{"compound": "H⁺ fragment ion production via e⁻ + AlH(AsH₃) → Al(AsH₃) + H⁺ + 2e⁻ in the gas phase", "method": "r2SCAN-D4//ωB97X-D3(BJ)", "remark": "not checked against measurements; the neutral has a lower form", "thermodynamic energy threshold E_thr at 0 K [eV]": 16.44}
{"compound": "gas-phase ion-pair formation e⁻ + AlMe3(OH2) → AlMe2(OH2)⁺ + CH3⁻ + e⁻", "method": "PBE0-D3(BJ)//ωB97X-D3(BJ)", "remark": "not checked against measurements", "thermodynamic energy threshold E_thr at 0 K [eV]": 8.60}